BaB₂O₃F₂ in P31m, No. 157 (on the lattice of PbB2O3F2) was studied in HSE06 hybrid DFT, where its electron effective mass m* equals 1.68 m_e.
Cs₂PbF₆ in Fm3̄m, No. 225 (on the lattice of Cs2SnF6) was studied in GGA-PBEsol, where its electron effective mass m* equals 1.06 m_e.
Within mBJ, Sr₄Zr₃HfO₁₂ in P4/mmm, No. 123 (at 2 GPa) (remark: doubtful: the result may have an error that comes from the set-up or the analysis) is found to have an electron effective mass m* of 0.62 m_e.
ordered In₀.₂₅Ga₀.₇₅S in R3m, No. 160 was studied in r²SCAN+D4, where its electron effective mass m* equals 0.21 m_e.
Within GAM, N₂O in Pnma, No. 62 (at 6 GPa) is found to have an electron effective mass m* of 1.83 m_e.
Within LAK, ordered Mg₀.₅Zn₀.₅O in I4̄2d, No. 122 (+0.75% biaxial strain in the (001) plane) is found to have an electron effective mass m* of 0.31 m_e.
pyrochlore-type Sc₂Si₂O₇ was studied in GGA-PBEsol, where its electron effective mass m* equals 1.71 m_e.
PbMgSe₂ in Pmc2₁, No. 26 was studied in HSE06 hybrid DFT, where its electron effective mass m* equals 0.54 m_e.
Within LMBJ, CsSr₂BiO₅ in Immm, No. 71 is found to have an electron effective mass m* of 0.84 m_e.
CsHgN₃O₆ in R3, No. 146 was studied in GGA-PBEsol, where its electron effective mass m* equals 0.37 m_e.
Within r²SCAN+rVV10, C₂H₆Hg in P2₁/c, No. 14 (at 2 GPa) is found to have an electron effective mass m* of 1.00 m_e.
Within HLE17, PbReF₆ in R3̄, No. 148 (remark: doubtful) is found to have an electron effective mass m* of 3.82 m_e.
Ge2SeTe in Pmn21 was studied in rev-vdW-DF2 (remark: doubtful: the gap is so narrow that the bands may be inverted), where its electron effective mass m* equals 0.23 m_e.
RbY₂TlSe₄ in P6̄m2, No. 187 (-1% biaxial strain in the (11-20) plane) was studied in SG4 (remark: doubtful), where its electron effective mass m* equals 0.62 m_e.
Within GGA-PBEsol, Bi₂Te₃ in Fdd2, No. 43 (remark: doubtful: the gap is so narrow that the bands may be inverted) is found to have an electron effective mass m* of 0.15 m_e. Measurements on Bi2Te3 (tetradymite, R-3m) find an electron mass of 0.58 m_e (density-of-states).
Within GGA-PBEsol, LiNbO3-type LiTaO₃ (+3.38% shear strain between [0001] and [11-20]) is found to have an electron effective mass m* of 0.85 m_e.
Within optB86b-vdW, PBr2 in P-1 is found to have an electron effective mass m* of 1.07 m_e.
Within r²SCAN+D4, Li₁₂As₂BiP in Imm2, No. 44 (-3.6% uniaxial strain along [010]) is found to have an electron effective mass m* of 0.29 m_e.
Within GGA-PBEsol, MgSiO3 post-perovskite in Cmcm (+2.4% uniaxial strain along [100], other dimensions held) is found to have an electron effective mass m* of 0.37 m_e.
Within TASK, Mg₅BeNiSe₈ in Immm, No. 71 is found to have an electron effective mass m* of 0.49 m_e.
LiNbCl₆ in R3̄, No. 148 was studied in DFT-LDA, where its electron effective mass m* equals 1.42 m_e.
InGaO₃ in Cmc2₁, No. 36 was studied in LAK, where its electron effective mass m* equals 0.26 m_e.
C₁₄H₁₂O₈S₄ in P1̄, No. 2 (+1% uniaxial strain along [001], other dimensions held) was studied in rVV10 (remark: doubtful), where its electron effective mass m* equals 3.36 m_e.
C10H6Tl2F4N4 in C2/m (at 2 GPa) was studied in rVV10, where its electron effective mass m* equals 1.55 m_e.
Within MS-B86bl, SrAuO2 in C2/m (-1% uniaxial strain along [010]) is found to have an electron effective mass m* of 0.56 m_e.
SrPb₃Po₄ in Pm3̄m, No. 221 was studied in r2SCAN meta-GGA, where its electron effective mass m* equals 0.10 m_e.
ZnHF in Pmn2₁, No. 31 (on the lattice of MgHF) was studied in GGA-PBEsol, where its electron effective mass m* equals 0.31 m_e.
Within HSE06 hybrid DFT, a sheet of YI₃ is found to have an electron effective mass m* of 0.55 m_e.
Within GGA-PBEsol, Ca₂OPo in P4/nmm, No. 129 is found to have an electron effective mass m* of 0.31 m_e.
Within GAM, Ag2CdSiSSe3 in Cm is found to have an electron effective mass m* of 0.12 m_e.
Pb₂HgO₂Cl₂ in C2/m, No. 12 was studied in GGA-PBEsol (remark: doubtful), where its electron effective mass m* equals 0.54 m_e.
wurtsalt ZnZrN2 in P3m1 was studied in r2SCAN meta-GGA (remark: doubtful), where its electron effective mass m* equals 1.81 m_e.